According to r2SCAN+D4, GaGeH3CO3 in P-31c, no. 163 has a bulk modulus of 32 GPa.